First-principles data

Crystal; Case; Method; Remark; Result
otherwise H-covered Si0.75Ge0.25(001)-2×1; "band of the Si-Si stretch of SiH3 bonded to Si (mixed with the motion of the slab's own bonds; 2 modes per cell) at the reacting site after the step Si2H6(g) → SiH3* + SiH3* (at the two atoms of one dimer (bare Si and bare Si)), 2.4 nm² cell"; r2SCAN+rVV10; the product may have lower forms; "mean bond length ⟨r⟩ of the stretching bonds 2.335 Å; Cartesian harmonic force constant k coupling the two atoms along their bond 9.1 eV/Å²; proportion of the band due to the named motion 74 %"
bare (111)-oriented copper surface; "Cl atom (in AlCl2; bonded to Al, and to Cu of the surface) of the adsorbed product of the step AlCl3 → AlCl2* + Cl*, adsorbate coverage of 1.14 per nm²"; r2SCAN ΔSCF on r2SCAN+rVV10 geometries; "not checked against measurements; the product may have lower forms"; "BE(Cl 2p3/2) + Φ(adsorbate-free surface) − BE(Cl 2p3/2, Cl bonded to Al in AlCl3 gas) -3.07 eV; Cl 2p3/2 BE shift, initial-state part (adsorbate-free surface WF added, reference: Cl bonded to Al in gas-phase AlCl3) -0.22 eV; electronic relaxation part of the work-function-corrected chlorine 2p3/2 XPS shift vs. Cl attached to Al in AlCl3 vapour (Φ of the adsorbate-free surface added) -2.85 eV"